Computed values

Compound, Case, Theory, Shortest bond from adsorbate O to surface Mo [Å], O-H bond length within the adsorbate [Å]
OH adsorbed on Mo(110) with an F precoverage of 7.1 nm⁻², 1.12 nm² of surface per periodic cell, rev-vdW-DF2, 2.12, 0.98